First-principles data

Crystal	Space group	Case	Theory	Remark	Result	lab value
LuYZrTa	Pmm2	at 2 GPa	PBEsol	-	N(E) within ~0.2 eV of EF 0.941 states/eV per atom; Fermi-surface average of vF 2.641 10⁵ m/s	-
ZrTiSi4	Amm2	-	r²SCAN	-	N(E) within ~0.2 eV of EF 0.208 states/eV per atom	-
monoclinic CrFeB8	P2/m, No. 10	-	PBE	doubtful	N(E) within ~0.2 eV of EF 0.183 states/eV per atom	-
dhcp Al	P63/mmc	-	PBEsol	-	N(E) within ~0.2 eV of EF 0.402 states/eV per atom; G_VRH 29.94 GPa; Young's modulus (Voigt–Reuss–Hill average) 80.03 GPa; energy relative to the face-centred cubic (fcc) structure 16.84 meV/atom; isotropic Poisson ratio (VRH) 0.337; longitudinal wave speed cL in a polycrystal 6.650 km s⁻¹	Al (Fm-3m): shear modulus 25 GPa, Poisson's ratio 0.34 (pure, soft), longitudinal speed of sound 6320 m/s, or 6.32 km/s (acoustic wave velocities); Al (fcc, Fm-3m): Young's modulus 70 GPa
ScAlB4	Pmmm	-	PBE	-	N(E) within ~0.2 eV of EF 0.237 states/eV per atom	-
orthorhombic Sn2Si2CGe3	Amm2, No. 38	+0.5% uniaxial deformation along [010]	LDA	-	N(E) within ~0.2 eV of EF 0.120 states/eV per atom	-
tetragonal CrFeHgZn	P4mm, No. 99	under 2 GPa	PBEsol	not the ground state	N(E) within ~0.2 eV of EF 0.813 states/eV per atom; Fermi-surface average of vF 2.038 10⁵ m/s; spin polarisation near the Fermi level -52.69 %; largest atomic spin magnetic moment 2.821 μB	-
trigonal Ni2NCl	P3m1, No. 156	-	PBE	-	N(E) within ~0.2 eV of EF 0.773 states/eV per atom; Fermi-surface average of vF 2.513 10⁵ m/s	-
cubic VAg3	Pm-3m, No. 221	+0.5% uniaxial deformation along [111]	PBEsol	-	N(E) within ~0.2 eV of EF 0.712 states/eV per atom; Fermi-surface average of vF 3.337 10⁵ m/s; spin polarisation near the Fermi level 39.75 %; largest atomic spin magnetic moment 2.987 μB	-
rhombohedral MoCl	R-3m, No. 166	-	PBE+D2	-	N(E) within ~0.2 eV of EF 1.020 states/eV per atom; Fermi-surface average of vF 2.365 10⁵ m/s	-
orthorhombic TaNb2CN2	Immm, No. 71	uniaxial ε_[010] = +1.5%, ε⊥ = 0	PBEsol	-	N(E) within ~0.2 eV of EF 0.438 states/eV per atom; elastic strain energy 5.279 meV/atom; stress along the uniaxial loading direction (positive for tension) 10.38 GPa	-
orthorhombic InAlAsSb	Pmm2, No. 25	-	PBE	-	N(E) within ~0.2 eV of EF 0.399 states/eV per atom	-
rock-salt hafnium nitride	Fm-3m, No. 225	-	PBEsol	-	N(E) within ~0.2 eV of EF 0.312 states/eV per atom; Fermi-surface average of vF 10.73 10⁵ m/s	-
trigonal SnPtSe4	P-3m1, No. 164	-	PBE+D3(BJ)	doubtful: it relaxed to a cell whose proportions differ from the given one's by over 8%	N(E) within ~0.2 eV of EF 0.177 states/eV per atom; direction-averaged Drude plasma frequency 1.622 eV; Drude plasma frequency for light polarized in the basal plane 1.571 eV; Drude plasma energy ħω_p along the c axis 1.720 eV; bulk resistivity × MFP, directional mean 84.01 10⁻¹⁶ Ω m²; (ρλ)_ab 91.86 10⁻¹⁶ Ω m²	-
monoclinic TaMoS4	Pm, No. 6	biaxially strained by -2.4% in the (001) plane	PBE+D3(BJ)	-	N(E) within ~0.2 eV of EF 0.476 states/eV per atom; elastic strain energy 18.31 meV/atom; average in-plane stress (tensile positive) -6.847 GPa	-
hexagonal PdNi3In2	P-6m2, No. 187	under biaxial strain of -1.5% in the (0001) plane, other dimensions fixed	PBEsol	-	N(E) within ~0.2 eV of EF 0.820 states/eV per atom; elastic strain energy 8.155 meV/atom; average in-plane stress (tensile positive) -5.526 GPa	-
orthorhombic Ag3In3Bi2	Pmm2, No. 25	under 4 GPa	WC	-	N(E) within ~0.2 eV of EF 0.393 states/eV per atom	-
Li2Br3	R-3c	at 2 GPa	PBE	-	N(E) within ~0.2 eV of EF 1.079 states/eV per atom	-
Cr3Si-type trimolybdenum silicide	-	biaxially strained by -3% in the (110) plane	PBE	doubtful	N(E) within ~0.2 eV of EF 0.417 states/eV per atom	-
monoclinic AlIn3N2As2	Pm, No. 6	-0.75% uniaxial deformation along [100]	PBEsol	-	N(E) within ~0.2 eV of EF 0.123 states/eV per atom; elastic strain energy 0.149 meV/atom; stress along the uniaxial loading direction (positive for tension) -0.320 GPa	-
Nb2SnMoS8	-	atomically thin sheet	PBEsol	-	N(E) within ~0.2 eV of EF 0.412 states/eV per atom	-
MgZrRuAl	F-43m	on the lattice of MgZrRuGa	PBE	-	N(E) within ~0.2 eV of EF 0.736 states/eV per atom; Fermi-surface average of vF 3.399 10⁵ m/s	-
orthorhombic SnPb2SiGe4	Amm2, No. 38	biaxially strained by +0.75% in the (010) plane	r²SCAN	doubtful: the average over energy may be far from the value at the Fermi level itself, and can even change the other way	N(E) within ~0.2 eV of EF 0.075 states/eV per atom	-
InBSb2	R3m	-	r²SCAN	-	N(E) within ~0.2 eV of EF 0.154 states/eV per atom; Fermi-surface average of vF 4.375 10⁵ m/s	-